We ran DFT-PBEsol on CCrNTi (space group Cm) ((001) biaxial strain, ε = -1.5%) and found that its lattice parameter along the a axis is 4.986 Å, its lattice parameter b is 2.947 Å, its c lattice constant is 5.074 Å, its density is 5.949 g/cm3, its nearest-neighbor distance averaged over all atoms is 2.035 Å and its shortest N nearest-neighbour distance is 2.066 Å.
We ran PBE+D3(BJ) on MoSSe (space group P-3m1) and found that its formation enthalpy is -0.8 eV/atom.
We ran MACE-MPA-0 (machine-learned potential) on Fe$_{2}$MnNi$_{9}$ (space group Cmmm) ((001) biaxial strain, ε = +0.8%) and found that its V/N is 11 Å³ per atom.
We ran PET-OMAD-S (machine-learned potential) on AlWCO (space group P3m1) and found that its V/N is 12 Å³ per atom.
When In$_{2}$NP (space group P-3m1) is calculated with DFT-r2SCAN (remark: doubtful: it includes the strain energy of another functional's geometry), the formation enthalpy is 0.3 eV/atom.
When GeMg$_{2}$O$_{2}$Se$_{2}$ (space group Cm) is calculated with DFT-PBEsol, the first-shell ⟨d⟩ at the Se site is 2.336 Å.
We ran optB88-vdW on AlLiTe$_{2}$ (space group R-3m) and found that its bulk modulus is 37 GPa.
When AgPt$_{2}$Zn (space group Pmmm) ((100) biaxial strain, ε = -2%) is calculated with PET-MAD-S 1.6 (machine-learned potential), the frequency of the lowest Γ-point optical mode (negative values denote imaginary frequencies) is 79.31 cm⁻¹.
We ran SevenNet-0 (machine-learned potential) on ordered Ta$_{0.5}$Nb$_{0.5}$O$_{2}$ (space group Pmn2$_{1}$) and found that its frequency of the lowest Γ-point optical mode (negative values denote imaginary frequencies) is 54.68 cm⁻¹.
When a two-dimensional structure of SeTeZr (biaxial strain ε$_{∥}$ = -1.5%) is calculated with vdW-DF-cx (remark: doubtful), the electron work function is 4.9 eV.
When Hg$_{6}$S$_{2}$Se$_{3}$Te (space group P3m1) (+2% equibiaxial strain in (0001), other strain components zero) is calculated with Stillinger-Weber (force field), the strain energy per atom is 8.071 meV per atom and the average in-plane normal stress (+ tensile, − compressive) is 2.255 GPa.
When CoTi (space group Pm-3m) is calculated with DFT-PBEsol, the density is 7.001 g/cm3, the nearest-neighbor distance averaged over all atoms is 2.543 Å, the lattice parameter along the a axis is 2.937 Å and the average nearest-neighbor distance at the 8-coordinate Co site is 2.543 Å. In experiments on it, a = 2.994 Å (cubic).
When BaSe (space group Fm-3m) (same cell size and shape as BaS) is calculated with WC, the computed E$_{g}$ is 1.6 eV. Experiment gives unstrained BaSe (NaCl type, Fm-3m) a band gap of 3.42 eV (single crystal, 2 K, indirect, X conduction band to Γ valence band).
When AlInPSb (space group Pmm2) (uniaxial strain ∥ [001]: +2.4%, transverse dimensions constant) is calculated with PBEsol+D3(BJ), the strain energy per atom is 4.168 meV per atom and the uniaxial tensile stress (negative in compression) is 2.073 GPa.
When InGa2N3 (space group I-4m2) (+2% uniaxial strain along [001]) is calculated with PBE0@PBE, the computed direct band gap is 2.353 eV.
When delafossite CoO$_{2}$Pd (ε_[11-20] = -0.5%, uniaxial) is calculated with DFT-PBEsol, the mean strain normal to the load axis is 0.124 %.
When FePd6Ag (space group P4/mmm) is calculated with PW91, the net spin moment is 0.6 Bohr magnetons per atom.
We ran optB88-vdW on B$_{7}$N$_{8}$Sc (space group Imm2) and found that its computed E$_{g}$ is 0.0 eV.
We ran Stillinger-Weber (force field) on ZnHgS2 (space group P-4m2) (-0.75% uniaxial strain along [100]) and found that its strain energy per atom is 0.327 meV per atom and its uniaxial tensile stress (negative in compression) is -0.617 GPa.
When zinc-blende AlP (space group F-43m) (+0.8% biaxial strain in the (001) plane) is calculated with PBE+D3(BJ), the conduction-band effective mass is 0.33 m₀.
We ran PBE+D3(BJ) on BaLi$_{4}$N$_{2}$ (space group I4$_{1}$/amd) and found that its V/N is 15 Å³ per atom.
When Ru2CoNiAl4 (space group Cmmm) (-1% biaxial strain in the (001) plane) is calculated with MACE-MPA-0 (machine-learned potential), the V/N is 13 Å³ per atom.
We ran DFT-PBEsol on Al$_{3}$La$_{3}$N$_{2}$O$_{6}$ (space group Cm) (ε_[001] = +1.2%, uniaxial) and found that its longest Al–X distance (X = first-shell neighbor) is 1.923 Å and its mean strain normal to the load axis is -0.348 %.
We ran DFT-HSE06 on MnS (space group Fm-3m) and found that its highest spin moment of any atom is 4.185 μB. In experiments on MnS (α, Fm-3m), the ordered moment is 5 μB (for Mn, 4.2 K).
When Pb2SnTiO6 (space group P4mm) (-1.5% biaxial strain in the (001) plane) is calculated with PET-OMat-S (machine-learned potential), the V/N is 14 Å³ per atom.
When ordered Cd$_{0.75}$Zn$_{0.25}$Se (space group P2$_{1}$) is calculated with PET-OMAD-S+D3(BJ) (machine-learned potential), the V/N is 26 Å³ per atom.
We ran PBE+D3(BJ) on GaTe (space group R3m) (same cell size and shape as GaSe) and found that its frequency of the lowest Γ-point optical mode (negative values denote imaginary frequencies) is 43.91 cm⁻¹.
We ran PET-OMat-S (machine-learned potential) on Mg$_{2}$O$_{3}$Zn (space group P-3m1) ((0001) biaxial strain, ε = -1.6%) and found that its strain energy per atom is 5.682 meV per atom and its average in-plane normal stress (+ tensile, − compressive) is -5.943 GPa.
When CaCd2Sb2 (space group P-3m1) is calculated with B3LYP (remark: doubtful: the step to a band edge, which was taken from another method's bands, may not hold here), the computed E$_{g}$ is 1.1 eV.
When rock-salt LaSe is calculated with DFT (LDA), the electronic DOS in a window of about ±0.2 eV centered on the Fermi energy is 0.575 states/eV per atom, the mean Fermi velocity ⟨v$_{F}$⟩ is 7.075 10⁵ m/s, the Voigt–Reuss–Hill shear modulus is 35.87 GPa, the Young's modulus E in the Hill approximation is 94.15 GPa, the single-crystal elastic constant C11 is 210.8 GPa and the single-crystal elastic constant C12 is 19.93 GPa.
We ran revPBE+D3(BJ) on AlIn$_{2}$N$_{3}$ (space group Cmc2$_{1}$) ((100) biaxial strain, ε = -2.4%) and found that its directionally averaged hole effective mass (harmonic mean) is 0.447 m₀, its strain energy per atom is 12.31 meV per atom and its average in-plane normal stress (+ tensile, − compressive) is -5.910 GPa.
When TiMo3Co8 (space group P-4m2) (+2% biaxial strain in the (001) plane) is calculated with DFT-PBEsol, the V/N is 12 Å³ per atom.